{"compound": "V4AuAlC2", "space_group": "No. 187", "method": "DFT-HSE06", "calculated bandgap [eV]": 0.00}